Computed values

CsKTaBr4I2 in I-4m2
functional: r²SCAN
energy of formation: -1.47 eV/atom